r2SCAN+U predicts that Mg2MnAsO6 (space group P1) has a free path beyond which half of the heat is carried at 300 K by the Boltzmann equation in r2SCAN+U of 46.0 nm and a share of the heat-carrying phonons' scattering that is by four-phonon collisions at 300 K by the Boltzmann equation in r2SCAN+U of 3.0 %. r2SCAN+U predicts that MgNiSi2O6 (space group C2/c) has a free path beyond which half of the heat is carried at 300 K by the Boltzmann equation in r2SCAN+U of 58.1 nm and a share of the heat-carrying phonons' scattering that is by four-phonon collisions at 300 K by the Boltzmann equation in r2SCAN+U of 4.0 %. r2SCAN+U predicts that CaMg30FeO32 (space group P4/mmm) has a free path beyond which half of the heat is carried at 300 K by the Boltzmann equation in r2SCAN+U of 220.1 nm and a share of the heat-carrying phonons' scattering that is by four-phonon collisions at 300 K by the Boltzmann equation in r2SCAN+U of 3.2 %. r2SCAN+U gives Fe2(SeO4)3 (space group P21/c) a free path beyond which half of the heat is carried at 300 K by the Boltzmann equation in r2SCAN+U of 12.6 nm and a share of the heat-carrying phonons' scattering that is by four-phonon collisions at 300 K by the Boltzmann equation in r2SCAN+U of 28.0 %.